Simulation summary

Compound & Case & Method & Hf–C separation at the saddle point for the bond that breaks [Å] & Lower bound on ν$_{imag}$ of the transition state [cm⁻¹] \\
\hline
clean (0001) facet of Ru & reaction Hf(MeCp)2Me2 → Hf(MeCp)2Me* + Me* (Hf(MeCp)2Me2 = dimethylbis(methylcyclopentadienyl)hafnium), cell footprint 1.57 nm² & r²SCAN+rVV10 & 3.39 & 252 \\